MoO3-II (P21/m, #11) by rVV10 => calculated band gap 1.87 eV; vs experiment: MoO3 (α, orthorhombic): band gap = 3.0 eV (bulk, approximate value)
VAl5 (R-3c), -1% biaxial strain in the (0001) plane by DFT-PBEsol => calculated band gap 0.00 eV